We ran LAK on r2SCAN geometries on an O atom (bonded to 4 Zn; 3.73 Å from the defect) at interstitial H (charge +1; as a hydroxyl; nearest metals Ga at 2.4 Å, Zn at 2.5 Å, Zn at 2.5 Å, Zn at 2.6 Å and Zn at 2.8 Å) in amorphous Ga-Zn mixed oxide with a molar Ga-to-Zn ratio of 1:2 (remark: such values missed their lab check; a learned potential made the glass; includes a lasting rearrangement of the glass; the sign means little, as η is near 1) and found that its quadrupole coupling C_Q of ¹⁷O is -2.68 MHz. When an O atom (bonded to 2 In and 2 Zn; 2.70 Å from the defect) (the lower in coupling of 2 such) at interstitial H (charge -1; as a hydroxyl; nearest metals Zn at 2.2 Å, Zn at 2.3 Å, In at 2.5 Å, In at 2.6 Å and In at 2.6 Å) in amorphous In-Zn oxide (In:Zn = 1:3) is calculated with r²SCAN (remark: such values missed their lab check; a learned potential made the glass; it may ionize in a larger cell; metals trap two of the electrons, and in HSE06 such forms are almost never as stable as charge +1; includes a lasting rearrangement of the glass), the quadrupole coupling C_Q of ¹⁷O is -0.95 MHz and the field-gradient asymmetry η is 0.89. When an O atom (bonded to 1 In, 1 Ga and 1 Zn at 1.81 to 2.09 Å) in InGaZnO₄ quenched into the amorphous state at 3 K ps⁻¹ (non-defective cell, melt-quench realization 1) is calculated with HSE06 on r2SCAN geometries (remark: such values missed their lab check; a learned potential made the glass), the quadrupole coupling C_Q of ¹⁷O is 5.25 MHz. We ran r²SCAN on an O atom (of a hydroxyl; neighbours Ga at 1.86 Å (which has 5 O), Ga at 1.95 Å (5 O); H at 0.970 Å; 0.97 Å from the defect) at interstitial H (charge +1; as a hydroxyl; nearest metals Ga at 2.3 Å, Ga at 2.3 Å, Ga at 2.8 Å, Ga at 2.8 Å and Ga at 3.2 Å) in Ga₂O₃ (amorphous) (remark: such values missed their lab check; a learned potential made the glass; the sign means little, as η is near 1) and found that its quadrupole coupling C_Q of ¹⁷O is 6.76 MHz and its field-gradient asymmetry η is 0.85. We ran LAK on r2SCAN geometries on an O atom (bonded to 1 In and 3 Ga; to 1 In and 2 Ga without the defect; 3.31 Å from the defect) at interstitial H (charge -1; as H on metal; nearest metals Ga at 1.6 Å, Ga at 2.9 Å, Ga at 3.1 Å, In at 3.2 Å and In at 3.2 Å) in amorphous In-Ga-Zn oxide (In:Ga:Zn = 1:4:1) (remark: such values missed their lab check; a learned potential made the glass; usually not the lowest form at this charge; includes a lasting rearrangement of the glass) and found that its quadrupole coupling C_Q of ¹⁷O is 2.68 MHz. When an O atom (of a hydroxyl; neighbours Ga at 1.83 Å (which has 4 O), Zn at 2.19 Å (3 O); H at 0.979 Å; 0.98 Å from the defect) at interstitial H (charge -1; as a hydroxyl; nearest metals Ga at 2.3 Å, Zn at 2.5 Å, Ga at 2.8 Å, Zn at 2.8 Å and Ga at 2.9 Å) in amorphous multicomponent oxide with In, Ga and Zn cations in a mole ratio of 1:3:2 is calculated with HSE06 on r2SCAN geometries (remark: such values missed their lab check; a learned potential made the glass; metals trap two of the electrons, and in HSE06 such forms are almost never as stable as charge +1), the quadrupole coupling C_Q of ¹⁷O is -6.00 MHz and the field-gradient asymmetry η is 0.79. We ran LAK on r2SCAN geometries on an O atom (bonded to 2 In and 2 Zn; 3.26 Å from the defect) at interstitial H (charge +1; as a hydroxyl; nearest metals Zn at 2.3 Å, Ga at 2.4 Å, Zn at 2.9 Å, Zn at 3.0 Å and In at 3.0 Å) in amorphous In-Ga-Zn oxide (In:Ga:Zn = 2:1:1) (remark: such values missed their lab check; a learned potential made the glass; the structure isn't a minimum in HSE06) and found that its quadrupole coupling C_Q of ¹⁷O is -1.03 MHz. We ran r²SCAN on an O atom (bonded to 3 In and 1 Zn at 2.06 to 2.33 Å) in amorphous multicomponent oxide with In, Ga and Zn cations in a mole ratio of 1:1:4 (non-defective cell, melt-quench realization 2) (remark: such values missed their lab check; a learned potential made the glass) and found that its quadrupole coupling C_Q of ¹⁷O is -2.47 MHz and its field-gradient asymmetry η is 0.48. We ran HSE06 on r2SCAN geometries on an O atom (bonded to 1 In, 1 Ga and 2 Zn; 3.73 Å from the defect) at interstitial H (charge +1; as a hydroxyl; nearest metals Zn at 2.3 Å, In at 2.5 Å, Zn at 2.6 Å, In at 2.7 Å and Zn at 3.2 Å) in amorphous multicomponent oxide with In, Ga and Zn cations in a mole ratio of 1:1:2 (remark: such values missed their lab check; a learned potential made the glass) and found that its quadrupole coupling C_Q of ¹⁷O is -1.70 MHz. When an O atom (bonded to 3 In; 2.66 Å from the defect) at an O vacancy (charge 0; the missing O was bonded to 1 In, 1 Ga and 1 Zn; nearest metals Ga at 1.5 Å, In at 1.7 Å, Zn at 2.3 Å, In at 3.2 Å and Zn at 3.4 Å) in amorphous multicomponent oxide with In, Ga and Zn cations in a mole ratio of 4:2:3 is calculated with HSE06 on r2SCAN geometries (remark: such values missed their lab check; a learned potential made the glass), the quadrupole coupling C_Q of ¹⁷O is 4.82 MHz. We ran r²SCAN on an O atom (bonded to 1 In, 1 Ga and 1 Zn; 3.54 Å from the defect) at interstitial H (charge -1; as a hydroxyl; nearest metals Zn at 2.6 Å, In at 2.7 Å, In at 2.7 Å, Zn at 2.9 Å and In at 2.9 Å) in amorphous multicomponent oxide with In, Ga and Zn cations in a mole ratio of 2:1:2 (remark: such values missed their lab check; a learned potential made the glass; it may ionize in a larger cell; metals trap two of the electrons, and in HSE06 such forms are almost never as stable as charge +1) and found that its quadrupole coupling C_Q of ¹⁷O is 4.12 MHz and its field-gradient asymmetry η is 0.71. We ran HSE06 on r2SCAN geometries on an O atom (bonded to 2 In and 2 Ga; 3.11 Å from the defect) at interstitial H (charge -1; as a hydroxyl; nearest metals Ga at 2.5 Å, Ga at 2.6 Å, Ga at 2.6 Å, Ga at 2.6 Å and In at 2.6 Å) in amorphous multicomponent oxide with In, Ga and Zn cations in a mole ratio of 1:2:1 (remark: such values missed their lab check; a learned potential made the glass; metals trap two of the electrons, and in HSE06 such forms are almost never as stable as charge +1) and found that its quadrupole coupling C_Q of ¹⁷O is 1.78 MHz. When an O atom (bonded to 3 In and 1 Zn; 3.67 Å from the defect) at an O vacancy holding one H (charge -1; as H on metal; the missing O was bonded to 1 In and 3 Zn; nearest metals Zn at 1.8 Å, Zn at 2.1 Å, In at 2.2 Å, Zn at 2.4 Å and Zn at 3.3 Å) in amorphous In-Zn mixed oxide with a molar In-to-Zn ratio of 1:1 is calculated with HSE06 on r2SCAN geometries (remark: such values missed their lab check; a learned potential made the glass; it may ionize in a larger cell; metals trap two of the electrons, and in HSE06 such forms are almost never as stable as charge +1), the quadrupole coupling C_Q of ¹⁷O is 2.90 MHz. When an O atom (bonded to 2 In and 2 Zn; 3.55 Å from the defect) at interstitial H (charge +1; as a hydroxyl; nearest metals In at 2.5 Å, In at 2.6 Å, Zn at 2.8 Å, In at 3.1 Å and Ga at 3.3 Å) in amorphous multicomponent oxide with In, Ga and Zn cations in a mole ratio of 10:1:1 is calculated with HSE06 on r2SCAN geometries (remark: such values missed their lab check; a learned potential made the glass), the quadrupole coupling C_Q of ¹⁷O is 1.84 MHz.